## SrCa2TeO6 in R-3
optPBE-vdW results
remark: doubtful
hole mass (harmonic mean over directions): 2.888 m_e

## Pt₂Al₃ in I4/mmm
r2SCAN meta-GGA results
volume: 14.7 Å³/atom

## ZrAuAl in P-6m2
GGA-PBEsol results
resistivity times mean free path, ρλ (mean over directions): 13.77 10⁻¹⁶ Ω m²
resistivity times mean free path, ρλ (in the basal plane): 16.66 10⁻¹⁶ Ω m²
resistivity times mean free path, ρλ (along c): 10.22 10⁻¹⁶ Ω m²
Poisson's ratio (Hill average): 0.284
longitudinal speed of sound in a polycrystal: 4.883 km/s
transverse speed of sound in a polycrystal: 2.681 km/s

## Cs2TiSe3 in Cmcm, +2% biaxial strain in the (010) plane, other dimensions held
PET-MAD-S 1.6 (machine-learned potential) results
remark: without LO-TO splitting
highest zone-center phonon frequency: 348 cm-1

## InGaBP₃ in P3m1, ε_biax = +1% in the (0001) plane
GGA-PBEsol results
energy relative to the unstrained cell: 1.779 meV/atom
mean in-plane stress, positive in tension: 1.663 GPa

## K₂LiIrCl₆ in I4/m
DFT-LDA results
mean electron effective mass: 1.18 m_e

## Sc₂O in I4₁/amd
HSE06 hybrid DFT results
remark: doubtful: it includes the strain energy of another functional's geometry
formation energy: -2.06 eV/atom

## CuInCl₄ in I4̄
DFT-LDA results
remark: doubtful
hole mass (harmonic mean over directions): 4.006 m_e